Simulation summary

| compound | system | theory | remark | result |
|---|---|---|---|---|
| surface reaction SiH(CH$_3$)$_2$_ads → Si(CH$_3$)$_2$_ads + H_ads on single-crystal Mo(110) | - | r2SCAN+rVV10//rev-vdW-DF2 | not checked against measurements | reaction energy E$_{rxn}$, non-interacting separate adsorbates -0.16 eV |
| SiHMe3 adsorbed on Ru(0001), with a quarter layer of O in hcp hollows (2×2) | molecular adsorption, coverage 0.99 nm⁻² | vdW-DF2 | not checked against measurements; at best metastable, as a reacted form is lower in r2SCAN+rVV10 | adsorption energy (negative if bound) -0.95 eV |